{"formula": "HCl on TiN(111) covered by a full layer of O at the positions the next N atoms would take", "case": "molecular adsorption, coverage 1.08 nm⁻²", "xc": "r²SCAN+rVV10", "remark": "an idealized termination", "shortest donor-H-to-acceptor distance in Cl-H···O hydrogen bonds from the adsorbate [Å]": 1.98, "largest change in d(Cl–H) from the free to the adsorbed molecule [Å]": 0.011}
{"formula": "H2O adsorption on GaN(10-10) bearing Ga–OH and N–H terminations, one per top atom", "case": "molecular adsorption, coverage 1.01 nm⁻²", "xc": "r²SCAN+rVV10", "r_min(H···O), hydrogen bond O–H···O with adsorbate as H donor [Å]": 1.71, "largest change in d(O–H) from the free to the adsorbed molecule [Å]": 0.029}
{"formula": "adsorption system of H2S on hydroxylated TiO2(001) (anatase), 4.7 terminal OH nm^-2", "case": "molecular adsorption, coverage 0.78 nm⁻²", "xc": "r²SCAN+rVV10", "remark": "the real surface's reconstruction is left out", "shortest hydrogen bond donated by surface O-H groups, H···S distance [Å]": 2.21, "largest change in d(S–H) from the free to the adsorbed molecule [Å]": 0.007}
{"formula": "SiH2Cl2 adsorbed on Si0.5Ge0.5(100) with OH on the Si and H on the Ge of each dimer, on alternate sides of the row", "case": "molecular adsorption, coverage 0.82 nm⁻²", "xc": "r²SCAN+rVV10", "remark": "one random arrangement of the alloy", "shortest hydrogen bond donated by surface O-H groups, H···Cl distance [Å]": 2.34, "largest change in d(Si–Cl) from the free to the adsorbed molecule [Å]": 0.041, "largest change in d(Si–H) from the free to the adsorbed molecule [Å]": -0.007}
{"formula": "N2 adsorbed on hydroxylated rutile SnO2(110), with 4.7 terminal OH and 4.7 bridging OH per nm²", "case": "molecular adsorption, coverage 0.78 nm⁻²", "xc": "r²SCAN+rVV10", "shortest hydrogen bond donated by surface O-H groups, H···N distance [Å]": 2.38, "largest N-N bond length change, adsorbed minus free molecule [Å]": 0.000}
{"formula": "XeF2 on an a-SiO2 surface with an OH density of 4.1 nm⁻²", "case": "molecular adsorption, coverage 0.69 nm⁻²", "xc": "r²SCAN+rVV10", "remark": "one small patch, and a learned potential made the glass; the surface is metastable, as it has a lower form; at best metastable, as a reacted form is lower in r2SCAN+rVV10", "shortest hydrogen bond donated by surface O-H groups, H···F distance [Å]": 1.88, "largest change in d(Xe–F) from the free to the adsorbed molecule [Å]": 0.047}
{"formula": "trimethyl(pyrrolidino)silane adsorbed on Si(100)-(2×1), with one OH and one H on each dimer, and every OH on the same side of the row", "case": "coverage 0.85 per nm², intact", "xc": "r²SCAN+rVV10", "shortest hydrogen bond donated by surface O-H groups, H···N distance [Å]": 1.57, "largest change in d(Si–N) from the free to the adsorbed molecule [Å]": 0.042, "largest change in d(C–N) from the free to the adsorbed molecule [Å]": 0.018, "largest change in d(Si–C) from the free to the adsorbed molecule [Å]": -0.014}
{"formula": "HBr on an a-InGaZnO4 surface with an OH density of 6.9 nm⁻²", "case": "molecular adsorption, coverage 0.86 nm⁻²", "xc": "r²SCAN+rVV10", "remark": "one small patch, and a learned potential made the glass; the surface is metastable, as it has a lower form; at best metastable, as a reacted form is lower in r2SCAN+rVV10", "shortest donor-H-to-acceptor distance in Br-H···O hydrogen bonds from the adsorbate [Å]": 1.64, "largest change in d(Br–H) from the free to the adsorbed molecule [Å]": 0.069}
{"formula": "MeOH adsorbed on θ-TaN(0001), with a full layer of NH in the places of the next N", "case": "coverage 1.12 per nm², intact", "xc": "r²SCAN+rVV10", "remark": "an idealized termination", "shortest donor-H-to-acceptor distance in O-H···N hydrogen bonds from the adsorbate [Å]": 2.29, "largest change in d(C–H) from the free to the adsorbed molecule [Å]": 0.010, "largest change in d(O–H) from the free to the adsorbed molecule [Å]": 0.010, "largest change in d(C–O) from the free to the adsorbed molecule [Å]": -0.005}
{"formula": "H2Se adsorbed on hydroxylated α-Al2O3(0001) with 15.3 × 10¹⁴ bridging OH per cm²", "case": "molecular adsorption, coverage 0.73 nm⁻²", "xc": "r²SCAN+rVV10", "shortest hydrogen bond donated by surface O-H groups, H···Se distance [Å]": 2.67, "largest change in d(Se–H) from the free to the adsorbed molecule [Å]": 0.057}
{"formula": "iPrOH adsorbed on amorphous Si2N2O with 1.7 NH2, 3.4 OH and 3.4 NH per nm²", "case": "molecular adsorption, coverage 0.85 nm⁻²", "xc": "r²SCAN+rVV10", "remark": "one small patch, and a learned potential made the glass; the surface is metastable, as it has a lower form", "closest H···O hydrogen-bonding contact, surface O-H as donor [Å]": 1.69, "largest change in d(O–H) from the free to the adsorbed molecule [Å]": 0.019, "largest change in d(C–O) from the free to the adsorbed molecule [Å]": 0.013}
{"formula": "2,2,6,6-tetramethyl-3,5-heptanedione (enol) adsorbed on β-Si3N4(0001) with 6.0 F and 6.0 NH per nm²", "case": "molecular adsorption, coverage 0.67 nm⁻²", "xc": "r²SCAN+rVV10", "shortest hydrogen bond donated by surface N-H groups, H···O distance [Å]": 2.05, "largest change in d(C–O) from the free to the adsorbed molecule [Å]": 0.010, "largest change in d(O–H) from the free to the adsorbed molecule [Å]": 0.010}
{"formula": "H2O2 adsorbed on a free monolayer of WSe2", "case": "coverage 0.66 per nm², intact", "xc": "r²SCAN+rVV10", "shortest donor-H-to-acceptor distance in O-H···Se hydrogen bonds from the adsorbate [Å]": 2.68, "largest change in d(O–H) from the free to the adsorbed molecule [Å]": 0.004, "largest O-O bond length change, adsorbed minus free molecule [Å]": -0.002}
{"formula": "CF3COOH precursor or reactant on an unpassivated α-MoO3(010) surface", "case": "molecular adsorption, coverage 0.77 nm⁻²", "xc": "r²SCAN+rVV10", "r_min(H···O), hydrogen bond O–H···O with adsorbate as H donor [Å]": 1.82, "largest change in d(C–O) from the free to the adsorbed molecule [Å]": -0.018, "largest change in d(O–H) from the free to the adsorbed molecule [Å]": 0.012, "largest change in d(C–F) from the free to the adsorbed molecule [Å]": 0.012}